| formula | space group | method | atomic volume [Å³/atom] |
|---|---|---|---|
| NbMo2 | Cmmm | PET-OMAD-S (machine-learned potential) | 16.0 |
| orthorhombic MoW₂TaSi₈ | Pmmm, orthorhombic | PET-OMat-S (machine-learned potential) | 13.9 |